Compound; Space group; System; Functional; Remark; Result
orthorhombic CsNa₂H₃(100) surface; Immm, No. 71; 8.2 Å slab; HSE06; -; computed min. direct gap 3.770 eV
IrPtSi; F-43m; neutral Pt vacancy, 48-atom cell, from the pure elements; LDA; doubtful: it includes the strain energy of another functional's geometry; ΔE_f 2.88 eV